Experiment gives LaGaO3 (orthorhombic perovskite, Pnma) a band gap of 4.4 eV. At the r2SCAN+D4 level, rhombohedral perovskite LaGaO3 shows a theoretical band-gap energy of 4.53 eV.
At the WC level, ZrHfMo2Si4 in Pmm2, no. 25 shows a theoretical band-gap energy of 0.00 eV.
According to B3PW91, LiCuBr2 in P-4m2, no. 115 (-0.75% (001) biaxial strain) has a theoretical band-gap energy of 3.08 eV.
At the PBE0@PBE level, SnSi2O6 in C2 shows a theoretical band-gap energy of 5.83 eV.
According to revPBE, Nb4C3Hf in P63/mmc has a theoretical band-gap energy of 0.00 eV.
According to LDA, Ti2Pt2GeSi in P-4m2, no. 115 (+1.5% (001) biaxial strain) has a theoretical band-gap energy of 0.75 eV.
At the r2SCAN+rVV10 level, Y4Sb2Te3 in P-43m, no. 215 (remark: doubtful: the gap is so narrow that the bands may be crossed or inverted) shows a theoretical band-gap energy of 0.09 eV.
At the HSE06@PBE level, CdZn5SeTe5 in P3m1, no. 156 (+2.4% (11-20) biaxial strain) shows a theoretical band-gap energy of 0.98 eV.
According to GW (G0W0@PBE), GeHfO4 in Cmmm has a theoretical band-gap energy of 3.27 eV.
According to HSE06@PBE, Mg4SnSiO8 in F-43m, no. 216 (-2.4% (001) biaxial strain) has a theoretical band-gap energy of 5.11 eV.
At the PBE level, HfRhGe in P-62m (at 8 GPa) shows a theoretical band-gap energy of 0.00 eV.
Experiment gives unstrained CuGaSe2 (chalcopyrite, I-42d) a band gap of 1.68 eV (300 K). According to PBEsol, chalcopyrite CuGaSe2 in I-42d (-1.2% biaxial strain in the (001) plane) has a theoretical band-gap energy of 0.16 eV.
According to r2SCAN, HfZrC2 in P4/nmm, no. 129 has a theoretical band-gap energy of 0.00 eV.
At the r2SCAN level, δ-Ni5Ga3 shows a theoretical band-gap energy of 0.00 eV.
At the HSEsol level, Sc2TiGeO7 in Cmc21 shows a theoretical band-gap energy of 4.72 eV.
In the lab, unstrained MgSiN2 (Pna21) shows a band gap of 5.6 eV (X-ray emission and absorption). At the HSE06@PBE level, β-NaFeO2-type MgSiN2 (+1.6% (001) biaxial strain) shows a theoretical band-gap energy of 5.08 eV.